DFT results

Boltzmann equation in r2SCAN+rVV10 run on tetragonal ZnMnAl₄Se₈ in P4̄ finished: off-diagonal share of the lattice thermal conductivity at 300 K from r2SCAN Boltzmann transport = 1.29 %, r2SCAN BTE mode-averaged phonon linewidth normalized by frequency at 300 K = 0.79 %
Boltzmann equation in r2SCAN+U, with Sn's mass set to 47.9 run on ilmenite-type MnSnO₃ in R3̄, temperature: 300, mass of: Sn, mass: 47.9 finished: average phonon linewidth-to-frequency ratio at 300 K from the r2SCAN+U Boltzmann transport equation with the mass of one element modified = 1.80 %, coherence fraction κC/κL at 300 K (r2SCAN+U, BTE, one element's mass changed) = 4.00 %, 4ph share of the total scattering rate of heat-carrying phonons at 300 K (r2SCAN+U phonon BTE, mass substitution on one element) = 7.0 %, phonon mean free path at 50% cumulative lattice thermal conductivity at 300 K (BTE, r2SCAN+U, one element's mass changed) = 51.4 nm